DFT results

Crystal & Symmetry & Theory & Computed offset of the absorption onset above the band gap [eV] & E_onset (direct absorption, α = 10/μm) [eV] & α_dir(589 nm) [per μm] & Ideal solar cell efficiency for a 0.5 μm thick absorber with direct absorption only [%] \\
\hline
orthorhombic InP₃Sr₃ & Cmce & r²SCAN+rVV10 shifted to the HSE06 gap & 0.44 & 2.54 & 2.1 & 19.4 \\